Compound, Symmetry, Case, Functional, Result, measured
Te, P3121, -, QSGW, theoretical E_g^dir 1.237 eV, band gap = 0.33 eV (0 K)
CsK4CuO2Se, P4/mmm, -0.75% uniaxial strain along [001], r2SCAN+D3(BJ)-ATM, atomic volume 28.5 Å³ per atom, -